r2SCAN+rVV10 predicts that Ag2BeSiSe4 (space group I-4, tetragonal) has a formation energy per atom of -0.47 eV/atom. r2SCAN+rVV10 predicts that InTa3S6 (space group P-62m, hexagonal) has a formation energy per atom of -1.14 eV/atom. r2SCAN+rVV10 predicts that MgHg4Te5 (space group I-4m2, tetragonal) has a formation energy per atom of -0.33 eV/atom. r2SCAN meta-GGA gives NaCdZn2AlSe5 (space group P212121, orthorhombic) a formation energy per atom of -0.94 eV/atom.